* hexagonal NbCrGaC [P6$_3$mc, hexagonal]: r2SCAN+rVV10 near-Fermi-level density of states (DOS, window half-width ≈ 0.4 eV) 0.618 states/eV per atom